Simulation summary

CrFeCo2 (I-4m2) by DFT (PBEsol) (remark: doubtful) -> net magnetization 0.54 Bohr magnetons per atom
FePt2Ni (I-4m2) by AM05 -> net magnetization 1.07 Bohr magnetons per atom
Sn2NiF6 (P-3), sheet, 2 layers by rVV10 -> net magnetization 0.22 Bohr magnetons per atom
UOSe (P4/nmm), (100) surface, 5.7 Å film by PBEsol+SOC -> net magnetization 0.55 Bohr magnetons per atom
Ti4IrCu, (110) film, about 8 Å thick, with Li for the outermost Cu by HISS -> net magnetization 0.35 Bohr magnetons per atom
Mn4RhCo3 (I4/mmm), (100) surface, 6.1 Å film by AM05 -> net magnetization 2.27 Bohr magnetons per atom
Cu4MnTe4 (I-42m), (0 0 1) face, 5.9 Å film by r2SCAN meta-GGA -> net magnetization 0.41 Bohr magnetons per atom
CrMoPt6 (P-6m2) by r2SCAN meta-GGA (remark: doubtful: two programs disagree under PBEsol) -> net magnetization 0.41 Bohr magnetons per atom